- AlB5P6 (space group Cm), -0.8% uniaxial strain along [100]: GFN1-xTB (tight binding) average electron effective mass 0.47 m_e
- Cd5ZnS5Se (space group P3m1), at 1.5 GPa: PBEsol calculated band gap 0.63 eV
- SnPbSi<sub>6</sub> (space group R3m), in the SnGeSi<sub>6</sub> lattice: revPBE calculated band gap 0.00 eV
- BaAlSi (space group P-6m2): PBEsol lowest q = 0 optical phonon frequency ν<sub>opt</sub> (minus sign if imaginary) 116.9 cm-1